Computed values

crystal & case & method & remark & result \\
\hline
amorphous In$_{2}$O$_{3}$ & In atom (bonded to 5 O; 3.38 Å from the defect) at interstitial H (charge +1; as a hydroxyl; nearest metals In at 2.6 Å, In at 2.7 Å, In at 2.8 Å, In at 2.9 Å and In at 3.1 Å) & r2SCAN & such values missed their lab check, which had only other elements; a learned potential made the glass & C_Q(¹¹⁵In) 130 MHz; asymmetry parameter η of the electric field gradient tensor 0.60 \\
non-crystalline In–Ga–Zn oxide with [In]:[Ga]:[Zn] = 5:1:6 & In atom (bonded to 4 O at 1.99 to 2.09 Å), quenched structure 3, no defects & r2SCAN & such values missed their lab check, which had only other elements; a learned potential made the glass & C_Q(¹¹⁵In) 327 MHz; asymmetry parameter η of the electric field gradient tensor 0.56 \\
amorphous In-Ga-Zn oxide (In:Ga:Zn = 4:2:3) & In atom (bonded to 6 O; 3.95 Å from the defect) at interstitial H (charge +1; as a hydroxyl; nearest metals In at 2.6 Å, In at 2.6 Å, In at 2.7 Å, Ga at 2.8 Å and In at 3.0 Å) & HSE06 on r²SCAN geometries & such values missed their lab check, which had only other elements; a learned potential made the glass & C_Q(¹¹⁵In) -174 MHz \\
a-InGaZnO$_{4}$ obtained at a quenching rate of 3 K ps⁻¹ & In atom (bonded to 5 O and 1 H; to 6 O without the defect; 2.13 Å from the defect) at an O vacancy holding one H (charge +1; as H on metal; the missing O was bonded to 3 In; nearest metals In at 2.1 Å, In at 2.1 Å, In at 2.2 Å, Zn at 2.9 Å and Ga at 3.4 Å) & LAK on r²SCAN geometries & such values missed their lab check, which had only other elements; a learned potential made the glass & C_Q(¹¹⁵In) 141 MHz \\
non-crystalline In–Ga–Zn oxide with [In]:[Ga]:[Zn] = 4:1:1 & In atom (bonded to 6 O; 2.87 Å from the defect) at interstitial H (charge +1; as a hydroxyl; nearest metals In at 2.7 Å, Ga at 2.7 Å, In at 2.7 Å, In at 2.8 Å and In at 2.9 Å) & HSE06 on r²SCAN geometries & such values missed their lab check, which had only other elements; a learned potential made the glass & C_Q(¹¹⁵In) 172 MHz \\
non-crystalline In–Ga–Zn oxide with [In]:[Ga]:[Zn] = 5:1:3 & In atom (bonded to 4 O and 1 H; to 5 O without the defect; 1.96 Å from the defect) at an O vacancy holding one H (charge +1; as H on metal; the missing O was bonded to 3 In and 1 Zn; nearest metals In at 2.0 Å, In at 2.2 Å, Zn at 2.2 Å, In at 2.7 Å and In at 3.5 Å) & r2SCAN & such values missed their lab check, which had only other elements; a learned potential made the glass; the sign means little, as η is near 1 & C_Q(¹¹⁵In) -199 MHz; asymmetry parameter η of the electric field gradient tensor 0.97 \\
non-crystalline In–Ga–Zn oxide with [In]:[Ga]:[Zn] = 2:1:2 & In atom (bonded to 5 O; 3.38 Å from the defect) at interstitial H (charge +1; as a hydroxyl; nearest metals Zn at 2.4 Å, In at 2.5 Å, Ga at 2.5 Å, Ga at 2.5 Å and Zn at 2.6 Å) & LAK on r²SCAN geometries & such values missed their lab check, which had only other elements; a learned potential made the glass & C_Q(¹¹⁵In) -230 MHz \\
amorphous In-Ga-Zn oxide (In:Ga:Zn = 2:1:1) & In atom (bonded to 5 O at 2.03 to 2.22 Å), defect-free, quenched sample 3 & LAK on r²SCAN geometries & such values missed their lab check, which had only other elements; a learned potential made the glass & C_Q(¹¹⁵In) 237 MHz \\
amorphous In-Ga mixed oxide with a molar In-to-Ga ratio of 1:1 & In atom (bonded to 5 O; 3.75 Å from the defect) at an O vacancy holding one H (charge +1; as H on metal; the missing O was bonded to 4 In; nearest metals In at 2.2 Å, In at 2.3 Å, In at 2.4 Å, In at 2.5 Å and In at 3.7 Å) & r2SCAN & such values missed their lab check, which had only other elements; a learned potential made the glass & C_Q(¹¹⁵In) -156 MHz; asymmetry parameter η of the electric field gradient tensor 0.61 \\
non-crystalline In–Ga–Zn oxide with [In]:[Ga]:[Zn] = 10:1:1 & In atom (bonded to 6 O; 3.63 Å from the defect) at interstitial H (charge +1; as a hydroxyl; nearest metals In at 2.5 Å, In at 2.6 Å, Zn at 2.8 Å, In at 3.1 Å and Ga at 3.3 Å) & HSE06 on r²SCAN geometries & such values missed their lab check, which had only other elements; a learned potential made the glass & C_Q(¹¹⁵In) 216 MHz \\
amorphous In-Zn mixed oxide with a molar In-to-Zn ratio of 5:1 & In atom (bonded to 6 O at 2.10 to 2.36 Å), quenched structure 1, no defects & LAK on r²SCAN geometries & such values missed their lab check, which had only other elements; a learned potential made the glass & C_Q(¹¹⁵In) 188 MHz \\
non-crystalline In–Ga–Zn oxide with [In]:[Ga]:[Zn] = 3:1:1 & In atom (bonded to 4 O and 1 H; to 5 O without the defect; 1.93 Å from the defect) at an O vacancy holding two H (charge +2; as one H on metal and a hydroxyl; the missing O was bonded to 1 In and 3 Zn; nearest metals In at 2.0 Å, Zn at 2.1 Å, Zn at 2.3 Å, Zn at 2.8 Å and Zn at 3.1 Å) & HSE06 on r²SCAN geometries & such values missed their lab check, which had only other elements; a learned potential made the glass & C_Q(¹¹⁵In) 87 MHz \\